Calculated properties

Q: What does DD-PBE0 on HSE06 geometries give for Au on Sn's site in rutile SnO2 (space group P42/mnm) (charge 0, spin 1/2, about C2h symmetry, nucleus: Sn with 6 O at 2.05 to 2.09 Å, 3.71 Å from the atom with the most spin, mean of 4 alike) (remark: the isotropic part lacks core polarization)?
A: The isotropic ¹¹⁹Sn hyperfine coupling a is -8.00 MHz and the axial ¹¹⁹Sn hyperfine coupling b (A∥ = a + 2b) is -1.20 MHz.